AMSET without the carriers' screening of phonons (r2SCAN's bands fitted to HSE06's, with spin-orbit coupling) run on Ag2ZnGeTe4 (I-4) finished: AMSET-calculated electron mobility μe at room temperature = 362 cm²/(V s), AMSET thermopower at n = 10¹⁹ cm⁻³ and T = 300 K = -219 μV K⁻¹, AMSET electron mobility along the second-best axis at room temperature = 365 cm²/(V s), Fröhlich scattering rate for electrons in the pristine material at room temperature = 14.1 per ps, Fröhlich scattering fraction for electrons in the impurity-free crystal at room temperature = 83 %, electrical conductivity at an electron concentration of 10¹⁹ cm⁻³ and 300 K (AMSET) = 318 S/cm
AMSET without the carriers' screening of phonons (r2SCAN's bands fitted to HSE06's, with spin-orbit coupling) run on Ag2InAlTe4 (I-4) finished: AMSET-calculated electron mobility μe at room temperature = 710 cm²/(V s), AMSET power factor at room temperature and optimal electron doping = 4.5 μW/(cm K²), AMSET thermopower at n = 10¹⁹ cm⁻³ and T = 300 K = -89 μV K⁻¹, maximum figure of merit zT under electron doping at room temperature using an assumed lattice thermal conductivity = 0.12, AMSET electron mobility along the second-best axis at room temperature = 703 cm²/(V s), Fröhlich scattering rate for electrons in the pristine material at room temperature = 17.9 per ps
AMSET without the carriers' screening of phonons (r2SCAN's bands fitted to HSE06's, with spin-orbit coupling) run on Ca4PBr5 (C2/m), temperature: 300, bands: hse06, carriers: electrons, doping: 19 finished: AMSET-calculated electron mobility μe at room temperature = 16 cm²/(V s), AMSET electron mobility along the second-best axis at room temperature = 20 cm²/(V s), Fröhlich scattering fraction for electrons in the impurity-free crystal at room temperature = 97 %, Fröhlich scattering rate for electrons in the pristine material at room temperature = 189.6 per ps, AMSET-calculated mobility at room temperature for an electron concentration of 10¹⁹ cm⁻³ = 12 cm²/(V s), electrical conductivity at an electron concentration of 10¹⁹ cm⁻³ and 300 K (AMSET) = 19 S/cm
AMSET without the carriers' screening of phonons (r2SCAN's bands fitted to HSE06's, with spin-orbit coupling) run on ScAlCO (R-3m), temperature: 300, bands: hse06, carriers: electrons, doping: 19 finished: AMSET-calculated electron mobility μe at room temperature = 199 cm²/(V s), AMSET electron mobility along the second-best axis at room temperature = 278 cm²/(V s), Fröhlich scattering fraction for electrons in the impurity-free crystal at room temperature = 96 %, Fröhlich scattering rate for electrons in the pristine material at room temperature = 17.7 per ps, AMSET-calculated mobility at room temperature for an electron concentration of 10¹⁹ cm⁻³ = 105 cm²/(V s), electrical conductivity at an electron concentration of 10¹⁹ cm⁻³ and 300 K (AMSET) = 168 S/cm
AMSET without the carriers' screening of phonons (r2SCAN's bands fitted to HSE06's, with spin-orbit coupling) run on chalcopyrite AgGaS2 (I-42d) finished: AMSET-calculated electron mobility μe at room temperature = 318 cm²/(V s), AMSET power factor at room temperature and optimal electron doping = 3.0 μW/(cm K²), AMSET thermopower at n = 10¹⁹ cm⁻³ and T = 300 K = -115 μV K⁻¹, maximum figure of merit zT under electron doping at room temperature using an assumed lattice thermal conductivity = 0.08, AMSET electron mobility along the second-best axis at room temperature = 301 cm²/(V s), Fröhlich scattering rate for electrons in the pristine material at room temperature = 23.2 per ps
AMSET without the carriers' screening of phonons (r2SCAN's bands fitted to HSE06's, with spin-orbit coupling) run on HgTeSe2 (C2/m) finished: AMSET-calculated electron mobility μe at room temperature = 98 cm²/(V s), AMSET power factor at room temperature and optimal electron doping = 15.3 μW/(cm K²), AMSET thermopower at n = 10¹⁹ cm⁻³ and T = 300 K = -260 μV K⁻¹, maximum figure of merit zT under electron doping at room temperature using an assumed lattice thermal conductivity = 0.33, AMSET electron mobility along the second-best axis at room temperature = 88 cm²/(V s), Fröhlich scattering rate for electrons in the pristine material at room temperature = 70.7 per ps
AMSET without the carriers' screening of phonons (r2SCAN's bands fitted to HSE06's, with spin-orbit coupling) run on SiSe (Pnma) finished: AMSET-calculated electron mobility μe at room temperature = 287 cm²/(V s), AMSET power factor at room temperature and optimal electron doping = 20.3 μW/(cm K²), AMSET thermopower at n = 10¹⁹ cm⁻³ and T = 300 K = -253 μV K⁻¹, maximum figure of merit zT under electron doping at room temperature using an assumed lattice thermal conductivity = 0.47, AMSET electron mobility along the second-best axis at room temperature = 317 cm²/(V s), Fröhlich scattering rate for electrons in the pristine material at room temperature = 14.8 per ps
AMSET without the carriers' screening of phonons (r2SCAN's bands fitted to HSE06's, with spin-orbit coupling) run on Ga2GeTe (I-42d) finished: AMSET-calculated electron mobility μe at room temperature = 6347 cm²/(V s), AMSET power factor at room temperature and optimal electron doping = 8.9 μW/(cm K²), AMSET thermopower at n = 10¹⁹ cm⁻³ and T = 300 K = -65 μV K⁻¹, maximum figure of merit zT under electron doping at room temperature using an assumed lattice thermal conductivity = 0.23, AMSET electron mobility along the second-best axis at room temperature = 6093 cm²/(V s), Fröhlich scattering rate for electrons in the pristine material at room temperature = 4.2 per ps
AMSET without the carriers' screening of phonons (r2SCAN's bands fitted to HSE06's, with spin-orbit coupling) run on Ga4Sb2S9 (P-3c1) finished: AMSET-calculated electron mobility μe at room temperature = 32 cm²/(V s), AMSET power factor at room temperature and optimal electron doping = 3.0 μW/(cm K²), AMSET thermopower at n = 10¹⁹ cm⁻³ and T = 300 K = -227 μV K⁻¹, maximum figure of merit zT under electron doping at room temperature using an assumed lattice thermal conductivity = 0.08, AMSET electron mobility along the second-best axis at room temperature = 33 cm²/(V s), Fröhlich scattering rate for electrons in the pristine material at room temperature = 72.4 per ps
AMSET in r2SCAN run on CuZn2AlS4 (I-42m), temperature: 300, carriers: electrons, doping: 19 finished: AMSET-calculated electron mobility μe at room temperature = 291 cm²/(V s), AMSET thermopower at n = 10¹⁹ cm⁻³ and T = 300 K = -132 μV K⁻¹, AMSET power factor at room temperature and optimal electron doping = 5.5 μW/(cm K²)
AMSET without the carriers' screening of phonons (r2SCAN's bands fitted to HSE06's, without spin-orbit coupling) run on Bi2In4Se9 (P-3c1), temperature: 300, bands: hse06, carriers: electrons, doping: 19 finished: AMSET-calculated electron mobility μe at room temperature = 157 cm²/(V s), AMSET electron mobility along the second-best axis at room temperature = 206 cm²/(V s), Fröhlich scattering fraction for electrons in the impurity-free crystal at room temperature = 99 %, Fröhlich scattering rate for electrons in the pristine material at room temperature = 49.1 per ps, AMSET-calculated mobility at room temperature for an electron concentration of 10¹⁹ cm⁻³ = 111 cm²/(V s), electrical conductivity at an electron concentration of 10¹⁹ cm⁻³ and 300 K (AMSET) = 178 S/cm
AMSET in r2SCAN with spin-orbit coupling run on Ba2Sc2O5 (Pbam), temperature: 300, carriers: electrons, doping: 19 finished: AMSET-calculated electron mobility μe at room temperature = 15 cm²/(V s), AMSET thermopower at n = 10¹⁹ cm⁻³ and T = 300 K = -255 μV K⁻¹, AMSET power factor at room temperature and optimal electron doping = 4.2 μW/(cm K²)
AMSET without the carriers' screening of phonons (r2SCAN's bands fitted to HSE06's, with spin-orbit coupling) run on Mg4GeSi (R-3m), temperature: 300, bands: hse06, carriers: electrons, doping: 19 finished: AMSET-calculated electron mobility μe at room temperature = 410 cm²/(V s), AMSET electron mobility along the second-best axis at room temperature = 410 cm²/(V s), Fröhlich scattering fraction for electrons in the impurity-free crystal at room temperature = 94 %, Fröhlich scattering rate for electrons in the pristine material at room temperature = 15.4 per ps, AMSET-calculated mobility at room temperature for an electron concentration of 10¹⁹ cm⁻³ = 212 cm²/(V s), electrical conductivity at an electron concentration of 10¹⁹ cm⁻³ and 300 K (AMSET) = 339 S/cm
AMSET without the carriers' screening of phonons (r2SCAN's bands fitted to HSE06's, with spin-orbit coupling) run on chalcopyrite CuGaSe2, temperature: 300, bands: hse06, carriers: electrons, doping: 19 finished: AMSET-calculated electron mobility μe at room temperature = 1222 cm²/(V s), AMSET electron mobility along the second-best axis at room temperature = 1181 cm²/(V s), Fröhlich scattering fraction for electrons in the impurity-free crystal at room temperature = 95 %, Fröhlich scattering rate for electrons in the pristine material at room temperature = 11.0 per ps, AMSET-calculated mobility at room temperature for an electron concentration of 10¹⁹ cm⁻³ = 441 cm²/(V s), electrical conductivity at an electron concentration of 10¹⁹ cm⁻³ and 300 K (AMSET) = 706 S/cm; vs measured: electron mobility 24 cm²/(V s) (chalcopyrite)
AMSET without the carriers' screening of phonons (r2SCAN's bands fitted to HSE06's, with spin-orbit coupling) run on Ba3CeS7 (Imm2) finished: AMSET-calculated electron mobility μe at room temperature = 1 cm²/(V s), AMSET power factor at room temperature and optimal electron doping = 0.7 μW/(cm K²), AMSET thermopower at n = 10¹⁹ cm⁻³ and T = 300 K = -487 μV K⁻¹, maximum figure of merit zT under electron doping at room temperature using an assumed lattice thermal conductivity = 0.02, AMSET electron mobility along the second-best axis at room temperature = 0.0 cm²/(V s), Fröhlich scattering rate for electrons in the pristine material at room temperature = 388.5 per ps
AMSET without the carriers' screening of phonons (r2SCAN's bands fitted to HSE06's, with spin-orbit coupling) run on In4SnTe7 (Pmn21) finished: AMSET-calculated electron mobility μe at room temperature = 64 cm²/(V s), AMSET power factor at room temperature and optimal electron doping = 3.6 μW/(cm K²), AMSET thermopower at n = 10¹⁹ cm⁻³ and T = 300 K = -214 μV K⁻¹, maximum figure of merit zT under electron doping at room temperature using an assumed lattice thermal conductivity = 0.10, AMSET electron mobility along the second-best axis at room temperature = 48 cm²/(V s), Fröhlich scattering rate for electrons in the pristine material at room temperature = 51.3 per ps
AMSET in r2SCAN with spin-orbit coupling run on MgGa2SiN4 (Pmn21), temperature: 300, carriers: electrons, doping: 19 finished: AMSET-calculated electron mobility μe at room temperature = 639 cm²/(V s), AMSET thermopower at n = 10¹⁹ cm⁻³ and T = 300 K = -133 μV K⁻¹, AMSET power factor at room temperature and optimal electron doping = 5.7 μW/(cm K²)
AMSET without the carriers' screening of phonons (r2SCAN's bands fitted to HSE06's, with spin-orbit coupling) run on Sb2TeSe2 (R-3m) finished: AMSET-calculated electron mobility μe at room temperature = 684 cm²/(V s), AMSET power factor at room temperature and optimal electron doping = 15.8 μW/(cm K²), AMSET thermopower at n = 10¹⁹ cm⁻³ and T = 300 K = -147 μV K⁻¹, maximum figure of merit zT under electron doping at room temperature using an assumed lattice thermal conductivity = 0.28, AMSET electron mobility along the second-best axis at room temperature = 930 cm²/(V s), Fröhlich scattering rate for electrons in the pristine material at room temperature = 23.2 per ps
AMSET, without screening, in r2SCAN with spin-orbit coupling run on PbSc2Te4 (C2/m), temperature: 300, carriers: electrons, doping: 19 finished: AMSET-calculated electron mobility μe at room temperature = 63 cm²/(V s), AMSET thermopower at n = 10¹⁹ cm⁻³ and T = 300 K = -271 μV K⁻¹, AMSET power factor at room temperature and optimal electron doping = 11.4 μW/(cm K²)
AMSET, without screening, in r2SCAN with spin-orbit coupling run on Ga2SiTe (I-42d), temperature: 300, carriers: electrons, doping: 19 finished: AMSET-calculated electron mobility μe at room temperature = 272 cm²/(V s), AMSET thermopower at n = 10¹⁹ cm⁻³ and T = 300 K = -344 μV K⁻¹, AMSET power factor at room temperature and optimal electron doping = 60.9 μW/(cm K²)
AMSET (r2SCAN's bands fitted to HSE06's, without spin-orbit coupling) run on AgCd2AlTe4 (I-42m), temperature: 300, bands: hse06, carriers: electrons, doping: 19 finished: AMSET-calculated electron mobility μe at room temperature = 457 cm²/(V s), AMSET electron mobility along the second-best axis at room temperature = 449 cm²/(V s), Fröhlich scattering fraction for electrons in the impurity-free crystal at room temperature = 97 %, Fröhlich scattering rate for electrons in the pristine material at room temperature = 28.4 per ps, AMSET-calculated mobility at room temperature for an electron concentration of 10¹⁹ cm⁻³ = 455 cm²/(V s), electrical conductivity at an electron concentration of 10¹⁹ cm⁻³ and 300 K (AMSET) = 729 S/cm
AMSET without the carriers' screening of phonons (r2SCAN's bands fitted to HSE06's, with spin-orbit coupling) run on Cu2ZnGeTe2S2 (P1), temperature: 300, bands: hse06, carriers: electrons, doping: 19 finished: AMSET-calculated electron mobility μe at room temperature = 343 cm²/(V s), AMSET electron mobility along the second-best axis at room temperature = 354 cm²/(V s), Fröhlich scattering fraction for electrons in the impurity-free crystal at room temperature = 83 %, Fröhlich scattering rate for electrons in the pristine material at room temperature = 12.6 per ps, AMSET-calculated mobility at room temperature for an electron concentration of 10¹⁹ cm⁻³ = 177 cm²/(V s), electrical conductivity at an electron concentration of 10¹⁹ cm⁻³ and 300 K (AMSET) = 283 S/cm
AMSET in r2SCAN with spin-orbit coupling run on FeSi-type RuSi, temperature: 300, carriers: electrons, doping: 19 finished: AMSET-calculated electron mobility μe at room temperature = 114 cm²/(V s), AMSET thermopower at n = 10¹⁹ cm⁻³ and T = 300 K = -342 μV K⁻¹, AMSET power factor at room temperature and optimal electron doping = 459.4 μW/(cm K²)
AMSET without the carriers' screening of phonons (r2SCAN's bands fitted to HSE06's, with spin-orbit coupling) run on Cu2MgGeTe4 (I-42m) finished: AMSET-calculated electron mobility μe at room temperature = 503 cm²/(V s), AMSET power factor at room temperature and optimal electron doping = 20.3 μW/(cm K²), AMSET thermopower at n = 10¹⁹ cm⁻³ and T = 300 K = -233 μV K⁻¹, maximum figure of merit zT under electron doping at room temperature using an assumed lattice thermal conductivity = 0.48, AMSET electron mobility along the second-best axis at room temperature = 523 cm²/(V s), Fröhlich scattering rate for electrons in the pristine material at room temperature = 8.4 per ps
AMSET without the carriers' screening of phonons (r2SCAN's bands fitted to HSE06's, with spin-orbit coupling) run on Cs2Te3 (Cmc21) finished: AMSET-calculated electron mobility μe at room temperature = 46 cm²/(V s), AMSET power factor at room temperature and optimal electron doping = 4.8 μW/(cm K²), AMSET thermopower at n = 10¹⁹ cm⁻³ and T = 300 K = -257 μV K⁻¹, maximum figure of merit zT under electron doping at room temperature using an assumed lattice thermal conductivity = 0.13, AMSET electron mobility along the second-best axis at room temperature = 43 cm²/(V s), Fröhlich scattering rate for electrons in the pristine material at room temperature = 93.8 per ps
AMSET without the carriers' screening of phonons (r2SCAN's bands fitted to HSE06's, with spin-orbit coupling) run on Bi3InSe6 (R3m) finished: AMSET-calculated electron mobility μe at room temperature = 164 cm²/(V s), AMSET power factor at room temperature and optimal electron doping = 3.0 μW/(cm K²), AMSET thermopower at n = 10¹⁹ cm⁻³ and T = 300 K = -121 μV K⁻¹, maximum figure of merit zT under electron doping at room temperature using an assumed lattice thermal conductivity = 0.08, AMSET electron mobility along the second-best axis at room temperature = 209 cm²/(V s), Fröhlich scattering rate for electrons in the pristine material at room temperature = 45.6 per ps
AMSET without the carriers' screening of phonons (r2SCAN's bands fitted to HSE06's, with spin-orbit coupling) run on KSb3O4Cl2 (Amm2) finished: AMSET-calculated electron mobility μe at room temperature = 11 cm²/(V s), AMSET power factor at room temperature and optimal electron doping = 2.2 μW/(cm K²), AMSET thermopower at n = 10¹⁹ cm⁻³ and T = 300 K = -312 μV K⁻¹, maximum figure of merit zT under electron doping at room temperature using an assumed lattice thermal conductivity = 0.06, AMSET electron mobility along the second-best axis at room temperature = 16 cm²/(V s), Fröhlich scattering rate for electrons in the pristine material at room temperature = 175.4 per ps
AMSET without the carriers' screening of phonons (r2SCAN's bands fitted to HSE06's, with spin-orbit coupling) run on alpha-GeSe (Pnma) finished: AMSET-calculated electron mobility μe at room temperature = 120 cm²/(V s), AMSET power factor at room temperature and optimal electron doping = 34.9 μW/(cm K²), AMSET thermopower at n = 10¹⁹ cm⁻³ and T = 300 K = -342 μV K⁻¹, maximum figure of merit zT under electron doping at room temperature using an assumed lattice thermal conductivity = 0.67, AMSET electron mobility along the second-best axis at room temperature = 82 cm²/(V s), Fröhlich scattering rate for electrons in the pristine material at room temperature = 36.6 per ps